Calculated properties

Task: estimate the r2SCAN+rVV10 result for CoO3Rb2 (Cmcm).
Answer: density ρ 3.96 g cm⁻³, energy above the convex hull of competing phases 32 meV/atom and cohesive energy (E_coh) 4.01 eV per atom

Task: estimate the r2SCAN+rVV10 result for Ga2SrTe4 (Cccm).
Answer: total magnetic moment per atom 0.00 μ_B/atom